First-principles data

HfZrO4 (Pc, no. 7), Y_Hf-La_Hf complex, an ordered alloy | HSE06 hybrid DFT (remark: the host may rearrange around La_Hf–Y_Hf(+1); the host may rearrange around La_Hf(+1)) | binding energy (positive if they attract) (La_Hf(+1) + Y_Hf(0) → La_Hf–Y_Hf(+1)) 0.83 eV
monoclinic ZrO2, F_i-Y_Zr complex | r2SCAN meta-GGA (remark: Y_Zr–F_i(0) can rearrange into a lower defect; the host may rearrange around Y_Zr–F_i(0); Y_Zr–F_i can rearrange into a lower defect; F_i(+1) can rearrange into a lower defect; F_i can rearrange into a lower defect) | binding energy (positive if they attract) (Y_Zr(-1) + F_i(+1) → Y_Zr–F_i(0)) 1.65 eV
monoclinic HfO2, O_i-Ti_Hf complex | HSE06 hybrid DFT | binding energy (positive if they attract) (Ti_Hf(0) + O_i(+2) → Ti_Hf–O_i(+2)) 0.45 eV | binding energy (positive if they attract) (Ti_Hf(0) + O_i(+1) → Ti_Hf–O_i(+1)) 0.34 eV | binding energy (positive if they attract) (Ti_Hf(0) + O_i(0) → Ti_Hf–O_i(0)) 0.05 eV | binding energy (positive if they attract) (Ti_Hf(0) + O_i(-2) → Ti_Hf–O_i(-2)) 0.28 eV | binding energy (positive if they attract) (Ti_Hf(-1) + O_i(-2) → Ti_Hf–O_i(-3)) -0.06 eV | binding energy (positive if they attract) (Ti_Hf(-2) + O_i(-2) → Ti_Hf–O_i(-4)) -0.30 eV
bixbyite In2O3 (Ia-3), C on O's site next to Sn on In's site | HSE06 hybrid DFT (remark: C_O–Sn_In(+5) may not be converged; the host may rearrange around C_O(+4)) | binding energy (positive if they attract) (C_O(+4) + Sn_In(+1) → C_O–Sn_In(+5)) -0.76 eV
beta-Ga2O3 (C2/m, no. 12), Mg_Ga-Be_Ga complex | r2SCAN meta-GGA | binding energy (positive if they attract) (Be_Ga(0) + Mg_Ga(0) → Be_Ga–Mg_Ga(0)) 0.20 eV | binding energy (positive if they attract) (Be_Ga(0) + Mg_Ga(-1) → Be_Ga–Mg_Ga(-1)) 0.13 eV | binding energy (positive if they attract) (Be_Ga(-1) + Mg_Ga(-1) → Be_Ga–Mg_Ga(-2)) -0.37 eV
α-Al2O3 (R-3c, no. 167), Ga_Al-Cl_O complex | HSE06 hybrid DFT (remark: some electrons of Ga_Al(-2) may be the host's own) | binding energy (positive if they attract) (Cl_O(+1) + Ga_Al(-2) → Cl_O–Ga_Al(-1)) 1.92 eV
MgO, Na_Mg-N_O complex | HSE06 hybrid DFT (remark: N_O–Na_Mg(+4) may not be converged; N_O(+4) may not be converged) | binding energy (positive if they attract) (N_O(+4) + Na_Mg(0) → N_O–Na_Mg(+4)) 2.25 eV
InGaZnO4 (P2/m, no. 10), F_i-N_O complex, an ordered alloy | r2SCAN meta-GGA (remark: N_O–F_i(0) can rearrange into a lower defect; the host may rearrange around N_O–F_i(0); N_O–F_i can rearrange into a lower defect; F_i can rearrange into a lower defect) | binding energy (positive if they attract) (N_O(0) + F_i(0) → N_O–F_i(0)) 0.85 eV
zircon-type HfSiO4, V_O-V_Hf complex | PBE0 (remark: the host may rearrange around v_Hf–v_O(+3); v_Hf–v_O(+3) may not be converged; the host may rearrange around v_Hf(+1)) | binding energy (positive if they attract) (v_Hf(+1) + v_O(+2) → v_Hf–v_O(+3)) 1.38 eV
AlN, O_N-Hf_Al complex | HSE06 hybrid DFT | binding energy (positive if they attract) (Fermi level at the valence band's top) -0.62 eV | binding energy (positive if they attract) (Fermi level at mid-gap) -0.62 eV | binding energy (positive if they attract) (Fermi level at the conduction band's bottom) 1.73 eV | binding energy (positive if they attract) (between neutral defects) 1.43 eV
c-BN, C_N-C_N complex | HSE06 hybrid DFT | binding energy (positive if they attract) (C_N(0) + C_N(+1) → C_N–C_N(+1)) 1.08 eV | binding energy (positive if they attract) (C_N(0) + C_N(0) → C_N–C_N(0)) 1.30 eV | binding energy (positive if they attract) (C_N(-1) + C_N(0) → C_N–C_N(-1)) 0.63 eV | binding energy (positive if they attract) (C_N(-1) + C_N(-1) → C_N–C_N(-2)) -0.83 eV
Si, F_i-Ge_Si complex | r2SCAN meta-GGA | binding energy (positive if they attract) (Ge_Si(0) + F_i(+1) → Ge_Si–F_i(+1)) -0.01 eV | binding energy (positive if they attract) (Ge_Si(0) + F_i(-1) → Ge_Si–F_i(-1)) 0.07 eV
anatase (TiO2), Nb_Ti-Al_Ti complex | HSE06 hybrid DFT | binding energy (positive if they attract) (Fermi level at mid-gap) 0.12 eV | binding energy (positive if they attract) (Fermi level at the conduction band's bottom) 0.12 eV | binding energy (positive if they attract) (between neutral defects) 3.02 eV
alpha-quartz SiO2 (P3_221, no. 154), S_O-Al_Si complex | PBE0 | binding energy (positive if they attract) (Al_Si(+1) + S_O(+1) → Al_Si–S_O(+2)) 3.63 eV | binding energy (positive if they attract) (Al_Si(0) + S_O(+1) → Al_Si–S_O(+1)) 2.18 eV | binding energy (positive if they attract) (Al_Si(-1) + S_O(+1) → Al_Si–S_O(0)) 1.69 eV | binding energy (positive if they attract) (Al_Si(-1) + S_O(0) → Al_Si–S_O(-1)) 0.23 eV
GaN, Cd_Ga-C_N complex | HSE06 hybrid DFT | binding energy (positive if they attract) (Fermi level at mid-gap) -0.21 eV | binding energy (positive if they attract) (Fermi level at the conduction band's bottom) -0.85 eV | binding energy (positive if they attract) (between neutral defects) 0.86 eV
rutile GeO2 (P4_2/mnm, no. 136), H_i-F_O complex | r2SCAN meta-GGA | binding energy (positive if they attract) (F_O(+1) + H_i(+1) → F_O–H_i(+2)) -0.29 eV
zinc-blende GaAs (F-43m), Cu on Ga's site next to Sn on Ga's site | HSE06 hybrid DFT | binding energy (positive if they attract) (Fermi level at the valence band's top) 0.19 eV | binding energy (positive if they attract) (Fermi level at mid-gap) 0.60 eV | binding energy (positive if they attract) (Fermi level at the conduction band's bottom) 0.60 eV | binding energy (positive if they attract) (between neutral defects) 1.54 eV
zinc blende SiGe, Sn_Ge-Sn_Ge complex, an ordered alloy | HSE06 hybrid DFT (remark: Sn_Ge–Sn_Ge(0) can rearrange into a lower defect; Sn_Ge(0) can rearrange into a lower defect) | binding energy (positive if they attract) (Fermi level at the valence band's top) -0.02 eV | binding energy (positive if they attract) (Fermi level at mid-gap) -0.02 eV | binding energy (positive if they attract) (Fermi level at the conduction band's bottom) -0.02 eV | binding energy (positive if they attract) (between neutral defects) -0.02 eV